Au2Sn (Pnma)
functional: hybrid DFT (HSE06)
calculated band gap: 0.0 eV

Rb3VTeSe3 (R3m, No. 160)
functional: r2SCAN+rVV10
calculated band gap: 1.4 eV

Ca2NiRhSi2 (P-4m2)
functional: DFT (r2SCAN)
calculated band gap: 0.0 eV

C14H12F2N4S2 (P-1, No. 2)
functional: hybrid DFT (HSE06)
calculated band gap: 3.8 eV

MgH10As4O16 (P-1, No. 2)
functional: hybrid DFT (HSE06)
calculated band gap: 6.0 eV

C4H9NOS2 (P-1, No. 2)
functional: hybrid DFT (HSE06)
calculated band gap: 5.7 eV

LiAgPtCl6 (P-31c, No. 163)
functional: hybrid DFT (HSE06)
calculated band gap: 2.5 eV

RuGa3 (P42/mnm, No. 136)
functional: DFT (r2SCAN)
calculated band gap: 0.6 eV